{"compound": "aqueous Si-Si cleavage reaction between NH3 and the Si(SiH3)(OH)2-SiH3 cluster model of silicon", "system": "with 3 extra explicit water molecules and 1 M etchant, via an associative route", "method": "PBE0-D3(BJ)/SMD//B3LYP-D4", "remark": "this method missed its lab check", "Gibbs energy of the reactant complex relative to the separated reactants (25 °C) [kJ/mol]": 5.7, "Gibbs energy of the first transition state relative to the separated reactants (Si-N forms, 25 °C) [kJ/mol]": 51.2, "Gibbs energy of the first intermediate relative to the separated reactants (adduct, 25 °C) [kJ/mol]": 47.0, "Gibbs energy of the second transition state relative to the separated reactants (Si-Si breaks, 25 °C) [kJ/mol]": 88.8, "Gibbs energy of the second intermediate relative to the separated reactants (with the bond broken and a new group on the center, 25 °C) [kJ/mol]": 82.2, "Gibbs energy of the third transition state relative to the separated reactants (H transfer, 25 °C) [kJ/mol]": 81.6}
{"compound": "the transition state for diffusion of O into the Al-terminated γ-TiAl(110) surface", "system": "indices of the four-atom cell, the most weakly bound atom of an adsorbed layer of 4.4 O atoms/nm² (3 per cell), with the others left on the surface, between its most stable site up to 2.15 Å deep and that 2.15 to 5 Å deep", "method": "rev-vdW-DF2", "height of O above the clean surface's top atoms [Å]": -1.66, "distance from O to the nearest Al [Å]": 1.80, "distance from O to the nearest Ti [Å]": 1.95, "distance from O to the nearest other O of the layer [Å]": 2.40, "Bader charge of O [e]": -1.60}
{"compound": "amorphous In-Ga-Zn oxide (In:Ga:Zn = 2:2:1)", "system": "O atom (bonded to 3 In and 1 Zn at 2.09 to 2.15 Å), defect-free, quenched sample 2", "method": "r2SCAN with semicore states", "remark": "such values missed their lab check; a learned potential made the glass", "quadrupole coupling C_Q of ¹⁷O [MHz]": -1.89}
{"compound": "clean (101) facet of anatase-phase TiO2", "system": "ordered monolayer of the thiol C8H18S (R-SH → RS* + H*, R = octyl, H* on a surface anion), 2-molecule cell, 5.17 molecules/nm²", "method": "optB88-vdW on rev-vdW-DF2 geometries", "remark": "not checked against measurements; protons moved, so the layer isn't quite the equation's product", "reaction energy per molecule (from the uncoated surface and the gas, negative if favourable) [eV]": -1.68}
{"compound": "a-SiO2 (4.1 OH/nm²)", "system": "reaction O-H* + SiH2I2 → O-SiHI2* + H2 (first ligand exchange), A_cell = 1.45 nm²", "method": "transition-state theory on r2SCAN+rVV10", "remark": "this method missed its lab check on barriers; a lower path may exist; one patch of a glass that a learned potential made", "log10 of the rate constant of crossing the barrier in s⁻¹ (from the adsorbed state, 300 °C)": 1.2, "log10 of the rate constant of crossing the barrier in s⁻¹ (from the adsorbed state, 400 °C)": 2.7}
{"compound": "gas-phase dissociative ionization e⁻ + ZnEt2(AsH3) → ZnEt(AsH3)⁺ + C2H5 + 2 e⁻", "method": "PBE0-D3(BJ)//ωB97X-D3(BJ)", "remark": "not checked against measurements", "thermochemical threshold energy at 0 K [eV]": 8.11}
{"compound": "Si(100)-(2×1), with one H on each dimer atom", "system": "band of the rock of CH3 bonded to C (mixed with the N-C stretch of CH3 bonded to N; the lower in wavenumber of 2 such; one mode per cell) at the reacting site after the step Si-H* + Hf(NEtMe)4 → Si-NEtMe* + HfH(NEtMe)3, 1.2 nm² cell", "method": "rev-vdW-DF2", "remark": "not checked against measurements; the product may have lower forms", "infrared intensity (per cell, field normal to the surface) [km/mol]": 22}
{"compound": "Fd-3m silicon host with lead impurities at 3.12% occupancy of the Si site (1.5×10²¹ cm⁻³)", "system": "regularly spaced neutral dopants, constrained to the pristine r2SCAN cell", "method": "r2SCAN", "remark": "not checked against measurements", "calculated change in the band gap from the dopants' lattice strain alone [eV]": 0.039}
{"compound": "the gas-phase dissociation SnMe3(dmp) → SnMe2(dmp) + CH3", "system": "dmp: 3-dimethylaminopropyl", "method": "B2GP-PLYP-D3(BJ)//ωB97X-D3(BJ)", "remark": "not checked against measurements", "bond dissociation energy at 0 K [eV]": 2.85}
{"compound": "amorphous phase of In-Ga-Zn-O with 2:1:2 cation stoichiometry", "system": "O atom (neighbours Ga at 1.80 Å (which has 4 O), In at 2.11 Å (5 O), In at 2.17 Å (5 O); 1.6 Å from the defect) at an O vacancy (charge +2; the missing O was bonded to 2 In, 1 Ga and 1 Zn; nearest metals Zn at 2.0 Å, Ga at 2.4 Å, In at 2.4 Å, In at 2.4 Å and Zn at 3.2 Å)", "method": "HSE06 ΔSCF on r2SCAN geometries", "remark": "not checked against measurements; a learned potential made the glass; includes a lasting rearrangement of the glass; without the cell's charged background, about 0.2 eV higher per unit of positive charge", "core-level O 1s binding-energy shift (relative to its element's mean in the defect-free film) [eV]": 0.86}
{"compound": "Al (fcc) sigma-3 (112)[1-10] symmetric tilt grain boundary containing Ti", "system": "solute coverage of one atom per 0.78 nm²", "method": "RPBE", "remark": "only its sign in r2SCAN was checked against measurements; may depend on the cell's size", "Rice-Wang change in the work of separation per solute atom (negative if embrittling) (solute at its most stable site on either fracture surface) [eV]": 0.37}
{"compound": "rhombohedral Al2O3 (alumina)", "space_group": "R-3c", "system": "corundum phase, under isotropic tensile stress", "method": "RPBE", "remark": "past the first instability in r2SCAN", "hydrostatic tensile stress (at 10% mean linear strain) [GPa]": 34.7, "hydrostatic tensile stress (at 10.9% mean linear strain) [GPa]": 35.1, "hydrostatic tensile stress (at 12% mean linear strain) [GPa]": 34.6, "hydrostatic tensile stress (at 12.2% mean linear strain) [GPa]": 34.3}
{"compound": "gas-phase dissociative electron attachment e⁻ + TiCp(OH) → Ti(OH)⁻ + Cp", "method": "PBE0-D3(BJ)//ωB97X-D3(BJ)", "remark": "not checked against measurements", "thermochemical threshold energy at 0 K [eV]": 3.80}
{"compound": "isolated system of two neutral tin atoms", "system": "lowest-energy electronic solution found, vs. two non-interacting atoms", "method": "scalar-relativistic PBE0", "remark": "not checked against measurements", "interaction energy (1.4 Å apart) [eV]": 48.14, "interaction energy (1.5 Å apart) [eV]": 31.19, "interaction energy (1.6 Å apart) [eV]": 20.07, "interaction energy (1.8 Å apart) [eV]": 7.711, "interaction energy (2 Å apart) [eV]": 2.150, "interaction energy (2.2 Å apart) [eV]": -0.591}
{"compound": "slab model of the orthorhombic Pbcn ZrO2 (010) surface (free-standing, 6 cation layers)", "system": "pristine surface, indexed using lattice parameters 5.0, 5.6 and 5.2 Å", "method": "HSE06 on r2SCAN+rVV10 geometries", "remark": "not checked against measurements; the Pbcn crystal isn't quite a minimum; the film left that phase as it relaxed, and what it became depends on the search", "excess energy per surface area (mean of both faces, relative to the crystal) [J/m²]": 1.269, "energy relative to the bulk monoclinic (P21/c) phase [meV per cation]": 456.3, "magnitude of the difference between its faces' vacuum levels [eV]": 0.00}
{"compound": "gaseous YCl2(OEt)", "system": "name: dichloro(ethoxo)yttrium", "method": "CCSD(T)//ωB97X-D3(BJ)", "remark": "not checked against measurements", "vertical ionization energy [eV]": 10.58, "adiabatic ionization energy [eV]": 9.75, "vertical electron affinity [eV]": 0.93, "adiabatic electron affinity [eV]": 1.13, "anion vertical detachment energy [eV]": 1.33}